First-principles data

With DFT-HSE06, we obtain for HgZn6S7 in R3m a calculated band gap of 2.01 eV.

Calculations on MoFeIr2 in Pmmm with SevenNet-0 (machine-learned potential) (remark: not the ground state) yield a lowest optical phonon at the zone centre (negative if imaginary) of 83.54 cm⁻¹.